Simulation summary

When the reaction Sn-O + NH3 → Sn-NH2 + H-O of one molecule with one Sn-O bond in glassy SnO2 (at one 2.01 Å bond picked for a low transition state, with the attacked Sn bonded to 6 O, and the leaving O to 3 Sn at angles of 132° and 138° to the bond) is calculated with r2SCAN on r2SCAN+rVV10 geometries (remark: the same calculation in r2SCAN+rVV10 missed its lab check on reaction energies; a learned potential made the glass; other bonds change too; the search is unsure in glasses with a metal; the attacked bond doesn't fully break), the reaction energy ΔE referenced to the isolated molecule and the bare glass, negative if favorable is -0.06 eV. When a Ga atom (neighbours O at 1.84, 1.90 and 1.94 Å; H at 1.53 Å; nearest metal Ga at 3.02 Å; 1.53 Å from the defect) at an O vacancy holding one H (charge -1; as H on metal; the missing O was bonded to 3 Ga; nearest metals Ga at 1.6 Å, In at 2.2 Å, Ga at 2.3 Å, Ga at 2.9 Å and Ga at 3.4 Å) in non-crystalline In-Ga oxide of metal composition In:Ga = 1:2 is calculated with LAK on r2SCAN geometries (remark: such values missed their lab check; a learned potential made the glass; metals trap two of the electrons, and in HSE06 such forms are almost never as stable as charge +1), the C_Q(⁷¹Ga) is 26.1 MHz and the asymmetry parameter η of the electric field gradient tensor is 0.64. We ran r2SCAN ΔSCF on an O atom (neighbours Ga at 1.95 Å (which has 3 O), Zn at 1.96 Å (4 O), Ga at 1.96 Å (5 O), Zn at 2.07 Å (4 O); 3.03 Å from the defect) at an O vacancy with one H 2.8 Å away (charge -1; as H on metal; the missing O was bonded to 1 Ga and 2 Zn; the metals nearest to the vacant site are Zn at 1.5 Å, Ga at 1.6 Å, Zn at 1.9 Å, Zn at 3.2 Å and Zn at 3.5 Å) in non-crystalline Ga-Zn oxide of metal composition Ga:Zn = 1:5 (remark: not checked against measurements; a learned potential made the glass; metals trap two of the electrons, and in HSE06 such forms are almost never as stable as charge +1; without the cell's charged background, about 0.2 eV higher per unit of positive charge) and found that its O 1s core-level shift (CLS) from the mean O binding energy in the pristine film is 0.40 eV. We ran r2SCAN+rVV10 on orthorhombic antipolar Hf0.5Zr0.5O2 (space group No. 61, Pbca) containing chromium on 18.8% of its cation sites and charge-balancing oxygen vacancies on 4.69% of its O sites (stress-free, one quasi-random Hf13Zr13Cr6O61 cell) and found that its average Bader charge of Cr is 1.86 e, its average Bader charge of Hf is 2.72 e, its average Bader charge of Zr is 2.68 e and its average Bader charge of O is -1.33 e. We ran rev-vdW-DF2 on SiH2Cl adsorbed on Ru/Si-terminated CsCl-type RuSi(110) precovered with 2.1 tmm per nm² (0.97 nm² cell, tmm: trimethylenemethane) and found that its minimum adsorbate–surface Si–Ru distance is 2.36 Å, its d_min(Si_ads-Si_surf) is 2.85 Å, its minimum adsorbate–surface H–Ru distance is 1.70 Å, its d_max(Si-H) within the adsorbate is 1.79 Å and its intramolecular Si–Cl bond length of the adsorbed species is 2.12 Å. When an In vacancy in the interface region of HfO2 on In-terminated InAs(001) (3.5 Å into the InAs from interface 2, the lower cation-terminated (001) face of InAs against HfO2, at a site bonded to 4 As) is calculated with hybrid DFT (HSE06) (remark: one site in one model; one charge is only metastable; the defect moves or rebonds away from this site; this method missed its lab check), the trap energy E_T − E_V for the +1/0 transition, with respect to the InAs valence band is 1.05 eV, the trap level (+1/0) below E_C of InAs is -0.80 eV, the thermodynamic transition level ε(+1/0) relative to the valence band maximum of amorphous HfO2 is 3.17 eV and the CTL (+1/0) depth below the a-HfO2 CBM is 2.39 eV. We ran DFT (r2SCAN) on Y on In's site in InAl3P4 in P-43m (an ordered alloy) and found that its nearest-neighbor Y-P distance (charge state 0) is 2.67 Å and its Y off-site displacement, q = 0 is 0.02 Å. When the point defect Pb_Si in α-quartz silicon(IV) oxide (charge -1, spin 1/2, about C1 symmetry, nucleus: O with 1 Si at 1.57 Å and 1 Pb at 2.11 Å, 2.11 Å from the atom with the most spin) is calculated with hybrid DFT (HSE06), the local p-channel spin population (PAW-sphere projection) is 0.048 electrons. We ran PBEsol with a finer k-mesh on r2SCAN+rVV10 geometries on a shorted capacitor of monoclinic (P21/c) ZrO2 (001) between O-ended RuO2(100) electrodes (8 cation planes thick, clamped to the polar phase's lattice, twofold axis a along the polar phase's long axis, rutile RuO2 strained to fit the film, abrupt single-domain model) (remark: the same calculation in HSE06 missed its lab check; an electrode reconstructed) and found that its electron injection barrier (average of top and bottom contacts) is 2.15 eV and its Φ_Bp (mean of top and bottom interfaces) is 1.50 eV. We ran harmonic transition-state theory on r2SCAN+rVV10//rev-vdW-DF2 on the reaction MoH2Cp2* → MoH2(Cp)* + (Cp)* on Si-terminated tetragonal MoSi2(112) precovered with 6.1 Cl per nm² (1.65 nm² cell) (remark: the same calculation in rev-vdW-DF2 missed its lab check on clean surfaces' barriers; the surface itself rearranges; includes a transfer of charge that depends on the cell, and is probably overstated; the layer rearranges into a higher form than its reference, and a lower one may exist; the search may have missed a lower arrangement of the layer; may include a further rebuilding of the surface; DFT didn't follow the whole path; may be too fast, as any rise to the separated fragments isn't counted) and found that its log10(k_1/s⁻¹), forward step, T = 200 °C is -16.3, its log10(k_1/s⁻¹), forward step, T = 300 °C is -11.2 and its log10(k_1/s⁻¹), forward step, T = 400 °C is -7.7. When the reaction Rh(Me-amd)(CO)2* → Rh(Me-amd)(CO)* + CO* on Rh(111) precovered with 10.2 H per nm² (1.57 nm² cell, Me-amd: N,N'-dimethylacetamidinate) is calculated with rev-vdW-DF2 (remark: this method missed its lab check on clean surfaces' barriers), the energy of the activated complex relative to the reactant in the gas phase is -3.15 eV and the TS energy shift, covered minus clean surface, gas-referenced is 0.22 eV. When an O atom (bonded to 1 Ga and 2 Zn; to 1 Ga and 3 Zn without the defect; 2.60 Å from the defect) at an O vacancy holding one H (charge -1; as H on metal; the missing O was bonded to 4 Zn; nearest metals Zn at 1.7 Å, Zn at 2.0 Å, Zn at 2.3 Å, Zn at 2.7 Å and Zn at 3.3 Å) in amorphous Ga-Zn oxide (Ga:Zn = 1:2) is calculated with DFT (r2SCAN) (remark: not checked against measurements; a learned potential made the glass; it may ionize in a larger cell; metals trap two of the electrons, and in HSE06 such forms are almost never as stable as charge +1; includes a lasting rearrangement of the glass; without the cell's charged background, about 0.2 eV higher per unit of positive charge; with the core hole its sign may differ), the initial-state O 1s core-level binding energy shift relative to the O average in the defect-free film is 0.06 eV and the change in the atom's initial-state O 1s binding energy on introducing the defect is 0.02 eV.